DFT results

At the r2SCAN shifted to the HSE06 gap level, KPdF3 (Pm-3m, no. 221) shows a long-wavelength refractive index of 1.86, an optical dielectric constant of 3.47, a real part of the complex refractive index at 589 nm of 1.98, an Abbe number V_d of 9.4, a lowest photon energy with direct absorption coefficient α_dir ≥ 1 μm⁻¹ of 4.04 eV and a calculated offset of the absorption onset above the band gap of 0.44 eV. According to DFT (r2SCAN), Rb2Mg3O4 (C2/c, no. 15) has a volume of 16 Å³/atom. According to r2SCAN shifted to the HSE06 gap, Hf2ON2 (P1) has an index of refraction at 37° to the a-axis for a wavelength of 589 nm of 2.57, an index of refraction at 53° to the a-axis for a wavelength of 589 nm of 2.58 and a refractive index for 589 nm light polarised at an angle of 27° to the b-axis of 2.61. According to DFT (r2SCAN), Ba3Y2H2O5 (Imm2, no. 44) has an electron effective mass of 2.70 m_0. According to r2SCAN+rVV10, Na2InUTe4 (P2/m, no. 10) has a volume of 31 Å³/atom. At the DFT (r2SCAN) level, Na3ScU2S6 (C2/m, no. 12) shows a minimum Sc–S interatomic distance of 2.65 Å, a minimum U–S interatomic distance of 2.80 Å and a minimum Na–S interatomic distance of 2.87 Å. At the r2SCAN+U shifted to the HSE06 gap level, La2CuCoO6 (R-3, no. 148) shows a calculated offset of the absorption onset above the band gap of 0.51 eV, a lowest photon energy with direct absorption coefficient α_dir ≥ 10 μm⁻¹ of 2.20 eV, a coefficient of direct absorption for 589 nm light of 0.00 per μm and a theoretical maximum power conversion efficiency of a 0.5 μm thick solar cell from direct absorption of 14.4 %. According to r2SCAN+U, V3OF7 (C2221, no. 20) has an electron effective mass of 6.50 m_0.